Within r²SCAN+U, MoNaO$_{7}$P$_{2}$ in #14 is found to have a main component V$_{zz}$ of the EFG tensor at Na of -0.88 ×10²¹ V/m², a (V$_{xx}$ − V$_{yy}$)/V$_{zz}$ at the Na site of 0.46, an abs(C$_{Q}$) for Na of 2.22 MHz, a highest nuclear quadrupole resonance frequency of sodium of 1.15 MHz, a main component V$_{zz}$ of the EFG tensor at Mo of -0.67 ×10²¹ V/m² and a (V$_{xx}$ − V$_{yy}$)/V$_{zz}$ at the Mo site of 0.57.
Within r²SCAN, AlTcTh in #62 is found to have a main component V$_{zz}$ of the EFG tensor at Th of 71.2 ×10²¹ V/m², a (V$_{xx}$ − V$_{yy}$)/V$_{zz}$ at the Th site of 0.08, an abs(C$_{Q}$) for Th of 5351 MHz, a highest nuclear quadrupole resonance frequency of thorium of 1603 MHz, a main component V$_{zz}$ of the EFG tensor at Tc of -7.43 ×10²¹ V/m² and a (V$_{xx}$ − V$_{yy}$)/V$_{zz}$ at the Tc site of 0.32.
Cs2NpNb3O12 in R-3m was studied in r²SCAN, where its main component V$_{zz}$ of the EFG tensor at Nb equals 13.6 ×10²¹ V/m², its (V$_{xx}$ − V$_{yy}$)/V$_{zz}$ at the Nb site equals 0.13, its abs(C$_{Q}$) for Nb equals 105 MHz and its highest nuclear quadrupole resonance frequency of niobium equals 17.5 MHz.
Within r²SCAN, Ir$_{6}$ScTa in #123 is found to have a main component V$_{zz}$ of the EFG tensor at Sc of 0.69 ×10²¹ V/m², a (V$_{xx}$ − V$_{yy}$)/V$_{zz}$ at the Sc site of 0.00, an abs(C$_{Q}$) for Sc of 3.66 MHz, a highest nuclear quadrupole resonance frequency of scandium of 0.785 MHz, a main component V$_{zz}$ of the EFG tensor at Ta of -2.93 ×10²¹ V/m² and a (V$_{xx}$ − V$_{yy}$)/V$_{zz}$ at the Ta site of 0.00.